DFT results

compound & symmetry & case & theory & remark & substitution energy [eV] \\
\hline
cubic Laves phase TiCo2 & - & Na dopant on a Ti site (Na_Ti), sublattice concentration 1/8 & WC & doubtful: it includes the strain energy of another functional's geometry & 3.15 \\
CaLa2Si2 & P4/mbm & Ga substituting for Si, 1 in 12 & HSE06 & - & 0.58 \\
La3Ru2Sn7 intermetallic & P2/m & Pb dopant on a Sn site (Pb_Sn) (site 3 of 4), sublattice concentration 1/14 & r2SCAN+SOC & doubtful: it includes the strain energy of another functional's geometry & 0.47 \\
cubic Pt3Al & - & Sn dopant on a Pt site (Sn_Pt), sublattice concentration 1/24 & optPBE-vdW & doubtful: it includes the strain energy of another functional's geometry & -0.19 \\
CdSnO3 & Pnma & Ga substituting for Sn, 1 in 8 & SevenNet-l3i5 (machine-learned potential) & - & 0.99 \\
Sc2SbBi & P63/mmc & Ti dopant on a Sc site (Ti_Sc), sublattice concentration 1/16 & HSE06 & doubtful: it includes the strain energy of another functional's geometry & 1.66 \\
Al2BP2As & I-4m2 & Sb dopant on a P site (Sb_P), sublattice concentration 1/18 & r2SCAN+SOC & - & 1.25 \\
nickel silicide Ni3Si & Pm-3m & Mn dopant on a Si site (Mn_Si), sublattice concentration 1/8 & PBEsol & - & 2.13 \\
Ti8Al intermetallic & I4/mmm & Ta dopant on a Ti site (Ta_Ti) (next to 2 Al and 10 Ti), sublattice concentration 1/24 & PET-OMat-S (machine-learned potential) & - & 0.15 \\
LaB3O6 & C2/c & H substituting for O (site 1 of 3), 1 in 36 & PBEsol & - & 6.69 \\
vanadium molybdenum boride V2MoB4 & Immm & Ga dopant on a B site (Ga_B) (9-fold site), sublattice concentration 1/20 & HSE06 & - & 3.54 \\
magnesium lanthanum niobium oxide MgLa2NbO6 & R-3 & Cl dopant on an O site (Cl_O), sublattice concentration 1/18 & PBEsol & - & 3.69 \\
G-phase MnAl12 & - & vanadium dopant on a Mn site, sublattice concentration 1/4 & PBEsol & - & 0.26 \\
yttrium platinum germanide YPt2Ge & Pnma & Al dopant on a Ge site (Al_Ge), sublattice concentration 1/8 & HSE06 & - & -0.61 \\
Sr2Bi2O5 & P21/m & Ge substituting for Bi (site 2 of 2), 1 in 8 & MACE-MPA-0+D3(BJ) (machine-learned potential) & - & -0.59 \\
strontium titanium oxide Sr3TiO5 & I4/mcm & Na dopant on a Sr site (Na_Sr) (10-fold site), sublattice concentration 1/12 & SevenNet-l3i5 (machine-learned potential) & - & 3.16 \\
ordered GaAs0.8Sb0.2 & Cm & Pb dopant on a Ga site (Pb_Ga) (site 2 of 5), sublattice concentration 1/15 & r²SCAN & doubtful & 1.52 \\
WFe2Ni intermetallic & P4/mmm & Mn dopant on a Fe site (Mn_Fe), sublattice concentration 1/16 & PBEsol & - & 0.07 \\
ordered MgIn0.8Ga0.2 & P4/mmm & Cd dopant on an In site (Cd_In) (site 2 of 2), sublattice concentration 1/16 & r²SCAN & - & 0.10 \\
niobium selenide NbSe2 & P63/mmc & Ru dopant on a Nb site (Ru_Nb) (site 2 of 2), sublattice concentration 1/16 & OFR2 & doubtful: it includes the strain energy of another functional's geometry & 1.01 \\
Ba2Au4Ga3Sb & C222 & K substituting for Ba, 1 in 6 & PET-MAD-S 1.6 (machine-learned potential) & - & 1.63 \\
CoPt2Ni2 intermetallic & I4mm & Pb dopant on a Pt site (Pb_Pt) (next to 4 Co, 4 Ni and 4 Pt), sublattice concentration 1/10 & MACE-MPA-0 (machine-learned potential) & - & 1.24 \\
Zr3Pt2AuAl3 intermetallic & P31m & Pd dopant on a Pt site (Pd_Pt), sublattice concentration 1/6 & r2SCAN+rVV10 & - & 0.99 \\
TiAu4 intermetallic & C2/m & Ni dopant on a Ti site (Ni_Ti), sublattice concentration 1/6 & r²SCAN & - & 1.94 \\